Neutral interstitial arsenic in Sb3As (space group R-3m) (+1.5% biaxial strain in the (0001) plane, 32-atom supercell) was studied in PBE, where its largest shift of a host atom equals 1.095 Å. The neutral carbon interstitial in AlCrMo (space group I4mm) (simulation box of 27 atoms) was studied in PBE (remark: doubtful), where its largest shift of a host atom equals 0.562 Å. Within PBE, a neutral N interstitial in GaAl2BN4 (space group Aem2) (32-atom cell) is found to have a largest shift of a host atom of 0.644 Å. A neutral O interstitial in Zr3CN (space group R32) (30-atom cell) was studied in PBEsol, where its largest shift of a host atom equals 2.420 Å.